We ran r²SCAN on Hf3SnO8 in P2 and found that its formation energy is -3.29 eV per atom. When PbAl2O5 in Cmcm is calculated with r²SCAN, the formation energy is -2.31 eV per atom. We ran r2SCAN+rVV10 on TlSeS in C2 and found that its formation energy is -0.21 eV per atom. We ran r²SCAN on LaIr3Ge2 in P6/mmm and found that its formation energy is -0.72 eV per atom. We ran r²SCAN on ThRu2Ge2 in I4/mmm and found that its formation energy is -0.74 eV per atom. When InTeS in P21/c is calculated with r2SCAN+rVV10, the formation energy is -0.49 eV per atom. When Ag2ZrTeO6 in R-3 is calculated with r²SCAN, the formation energy is -1.60 eV per atom. When ilmenite potassium metaantimonate is calculated with r2SCAN+rVV10, the formation energy is -1.83 eV per atom. When LiPdBe4 in F-43m is calculated with r²SCAN, the formation energy is -0.28 eV per atom. When Zr3NiO in Cmcm is calculated with r²SCAN, the formation energy is -1.40 eV per atom. We ran r²SCAN on strontium metaborate (SrB2O4) in Pbcn and found that its formation energy is -2.92 eV per atom. When NiH in Fm-3m is calculated with r²SCAN, the formation energy is -0.01 eV per atom. In experiments on it, the formation enthalpy is -4.4 kJ/mol. We ran r2SCAN+U on Ra2CoSi2O7 in C2/c and found that its formation energy is -2.95 eV per atom. When Ba3IrO5 in Immm is calculated with r²SCAN, the formation energy is -2.27 eV per atom. We ran r²SCAN on SrCo2Al9 in P6/mmm and found that its formation energy is -0.40 eV per atom. We ran r²SCAN on magnesium cobaltite (MgCo2O4) in Fd-3m and found that its formation energy is -1.84 eV per atom. When VB2O4 in C2/c is calculated with r2SCAN+U, the formation energy is -2.55 eV per atom. We ran r²SCAN on Ba3Ti2O7 in Fmm2 and found that its formation energy is -3.34 eV per atom. When Co3Ir7 in C2/m is calculated with r²SCAN, the formation energy is 0.04 eV per atom. When Sr2O(CN2) in Pnma is calculated with r²SCAN, the formation energy is -1.58 eV per atom. We ran r²SCAN on AuSc3O6 in P-1 and found that its formation energy is -2.92 eV per atom. When C15 CaIr2 in Fd-3m is calculated with r²SCAN, the formation energy is -0.52 eV per atom. We ran r²SCAN on La3Au3Bi4 in I-43d and found that its formation energy is -0.94 eV per atom. We ran r2SCAN+rVV10 on LiSCN in Pnma and found that its formation energy is -0.46 eV per atom. We ran HSE on copper chromite (CuCr2O4) in I41/amd and found that its formation energy is -1.86 eV per atom. As measured, it has a formation enthalpy of -1293.3 kJ/mol (tetragonal, 298 K). When PbPr2Si2Se8 in Cc is calculated with r²SCAN, the formation energy is -1.23 eV per atom. We ran r²SCAN on zinc aluminate spinel and found that its formation energy is -2.90 eV per atom. Experimentally, ZnAl2O4 (Fd-3m) has a formation enthalpy of -2071.1 kJ/mol (cubic, 298 K). We ran r2SCAN+rVV10 on Al5O6(BO3) in Cmc21 and found that its formation energy is -3.23 eV per atom. When ABW-type RbAlSiO4 is calculated with r²SCAN, the formation energy is -3.02 eV per atom. When double perovskite Sr2ScSbO6 in P21/c is calculated with r²SCAN, the formation energy is -2.96 eV per atom. When pyrochlore Y2Pt2O7 is calculated with r²SCAN, the formation energy is -2.25 eV per atom. We ran r²SCAN on NaV3O7 in C2 and found that its formation energy is -2.59 eV per atom.